{"compound": "MnCN2", "space_group": "P-6m2", "method": "AM05", "highest spin magnetic moment among all atomic sites [Bohr magnetons]": 4.298}
{"compound": "Cu2AgAu", "space_group": "P2/m, no. 10", "system": "fixed Pd2AgAu cell", "method": "r2SCAN meta-GGA", "remark": "without LO-TO splitting", "highest-frequency Γ mode without LO–TO splitting [cm⁻¹]": 174}
{"compound": "VMo2", "space_group": "C2/m", "method": "RPA@r2SCAN", "formation energy from the elements [eV per atom]": -0.12}
{"compound": "In5GaAs2Sb4", "space_group": "C2", "system": "+1.5% biaxial strain in the (001) plane", "method": "SOGGA", "remark": "without LO-TO splitting", "highest-frequency Γ mode without LO–TO splitting [cm⁻¹]": 213}
{"compound": "Ag3VTe4", "space_group": "P-43m, no. 215", "system": "(110) in-plane biaxial strain of +2%", "method": "AM05", "strain energy per atom [meV atom⁻¹]": 2.510, "mean in-plane stress (negative in compression) [GPa]": 0.658}
{"compound": "Nb3MoC2N2", "space_group": "Pmm2", "method": "PET-OMat-S (machine-learned potential)", "remark": "without LO-TO splitting", "highest-frequency Γ mode without LO–TO splitting [cm⁻¹]": 680}
{"compound": "Zn3Be3Se5Te", "space_group": "P3m1, no. 156", "method": "PET-OMAD-S (machine-learned potential)", "remark": "without LO-TO splitting", "highest-frequency Γ mode without LO–TO splitting [cm⁻¹]": 544}
{"compound": "TiNi2Cu", "space_group": "P4/mmm, no. 123", "method": "GGA-PBEsol", "D(E) averaged from about 0.2 eV below to about 0.2 eV above EF [states/eV per atom]": 0.386, "average Fermi velocity [10⁵ m/s]": 4.282, "ħω_p (directional average) [eV]": 4.168, "bare in-plane plasma frequency ωp,ab [eV]": 4.665, "Drude ħω_p (c-axis component) [eV]": 2.934, "mean ρ0 × λ over crystal directions [10⁻¹⁶ Ω m²]": 13.40}